Simulation summary

crystal & symmetry & case & experimental value & theory & remark & heat of formation [eV atom⁻¹] \\
\hline
CuCd$_{2}$Al & Pm & - & - & GGA-PBE & doubtful: it includes the strain energy of another functional's geometry & 0.04 \\
MnNiBi$_{2}$ & P$\bar{3}$m1 & - & - & r²SCAN & doubtful: it includes the strain energy of another functional's geometry & 0.01 \\
TaNbC & P3m1 & P3m1-type order, 40% pairs of dissimilar atoms & - & GGA-PBEsol & doubtful: it includes the strain energy of another functional's geometry & -0.61 \\
MnO$_{2}$ & I4/m & FM & MnO2 (phase not stated): formation enthalpy = -520 kJ/mol (298 K) & r²SCAN & - & -2.00 \\
Zr2N2O & I4/mmm & - & - & DFT-LDA & doubtful: it includes the strain energy of another functional's geometry & -2.42 \\
MgZnSn$_{2}$O$_{6}$ & Cm & - & - & GGA-PBEsol & - & -1.86 \\
ordered PtGe$_{0.5}$Si$_{0.5}$ & Pmc2$_{1}$ & - & - & GGA-PBE & doubtful: it includes the strain energy of another functional's geometry & -0.50 \\
Sn$_{3}$ZnS$_{4}$ & P3m1 & - & - & MACE-MPA-0 (machine-learned potential) & - & -0.41 \\
rocksalt CrN & - & - & formation enthalpy = -29 kcal/mol (298 K) & GGA-PBE & not the ground state & -0.36 \\
In$_{2}$GaTe$_{3}$ & P$\bar{3}$m1 & - & - & PET-OMAD-S (machine-learned potential) & - & -0.27 \\
NbRu & P4/mmm & - & - & PBE+SOC & - & -0.16 \\
Li$_{2}$HgPb & P6$_{3}$/mmc & - & - & GGA-PBEsol & - & -0.23 \\
PbSc$_{2}$B$_{2}$O$_{7}$ & R32 & - & - & GGA-PBEsol & doubtful: it includes the strain energy of another functional's geometry & -2.65 \\
NbSi$_{3}$C$_{2}$Ge$_{2}$ & P3m1 & - & - & PET-OMAD-S (machine-learned potential) & doubtful: it includes the strain energy of another functional's geometry & 0.17 \\
TiSn$_{2}$S$_{6}$ & - & two-dimensional (2D) nanosheet & - & revTPSS & doubtful: it includes the strain energy of another functional's geometry & -0.72 \\
KSnAs & P63/mmc & - & - & DFT-LDA & - & -0.22 \\
Mn2PI & R-3m & - & - & PET-OMat-S (machine-learned potential) & - & -0.16 \\
InBiSTe$_{2}$ & - & two-dimensional (2D) nanosheet & - & PET-OMat-S (machine-learned potential) & - & -0.25 \\
W3MoSSe7 & P3m1 & - & - & DFT-LDA & doubtful: it includes the strain energy of another functional's geometry & -0.65 \\
SnGeO4 & Pmn21 & - & - & MS2 & doubtful: it includes the strain energy of another functional's geometry & -1.82 \\
LuNbO$_{4}$ & P2$_{1}$ & - & - & PW91 & - & -3.25 \\
La$_{3}$Ni$_{8}$B$_{6}$ & Fmmm & - & - & GGA-PBE & - & -0.34 \\
NbP & P$\bar{6}$m2 & - & - & WC & doubtful: it includes the strain energy of another functional's geometry & -1.08 \\
TaRuO$_{4}$ & Pmn2$_{1}$ & - & - & DFT-LDA & doubtful: it includes the strain energy of another functional's geometry & -2.45 \\